Task: estimate the HSE06 hybrid DFT result for Au6GeBi2(10-10) (space group P-3m1) (10.1 Å film) (remark: doubtful: it includes the strain energy of another functional's geometry).
Answer: surface formation energy 0.5 J m-2

Q: What does HSE06 hybrid DFT give for the (100) surface of Ti4NbGa3 (space group I4/mmm) (6.5 Å film) (remark: doubtful: it includes the strain energy of another functional's geometry)?
A: The surface formation energy is 2.0 J m-2.

Q: What does GGA-PBEsol give for delafossite RhPdO2(10-10) (3.5 Å film)?
A: The surface formation energy is 1.3 J m-2.

Task: estimate the r2SCAN+SOC result for Sc2V2O7(010) (space group C2/m) (4.4 Å film) (remark: doubtful: it includes the strain energy of another functional's geometry).
Answer: surface formation energy 1.6 J m-2

Q: What does vdW-DF-cx give for HfPtZn(100) (space group Cmcm) (4.3 Å film) (remark: doubtful: it includes the strain energy of another functional's geometry)?
A: The surface formation energy is 2.3 J m-2.

Q: What does optB86b-vdW give for KIrS2(11-20) (space group R-3m) (5.6 Å film) (remark: doubtful: it includes the strain energy of another functional's geometry)?
A: The surface formation energy is 1.1 J m-2.

Q: What does HSE06 hybrid DFT give for the (0001) surface of Co (space group P6/mmm) (6.4 Å film) (remark: doubtful: it includes the strain energy of another functional's geometry)?
A: The surface formation energy is 1.6 J m-2.
In the lab, Co (phase not stated) shows a mean surface energy of 2.282 J/m² (high temperature, printed temperature unit doubtful).

Task: estimate the DFT-LDA result for ScTa2Ru(010) (space group Immm) (6.7 Å film) (remark: doubtful: it includes the strain energy of another functional's geometry).
Answer: surface formation energy 2.7 J m-2

Task: estimate the r2SCAN+SOC result for the (10-10) surface of Zr3Rh2PdAl3 (space group P-62m) (12.3 Å film) (remark: doubtful: it includes the strain energy of another functional's geometry).
Answer: surface formation energy 2.2 J m-2

Task: estimate the r2SCAN meta-GGA result for MgNiIn(100) (space group Pnma) (8.5 Å film).
Answer: surface formation energy 1.2 J m-2

Q: What does r2SCAN meta-GGA give for the (10-10) surface of Mg3Y3RhPd2 (space group P-62m) (6.3 Å film)?
A: The surface formation energy is 1.2 J m-2.

Task: estimate the PET-OMat-S (machine-learned potential) result for CaAuGa(100) (space group Imm2) (4.5 Å film).
Answer: surface formation energy 0.8 J m-2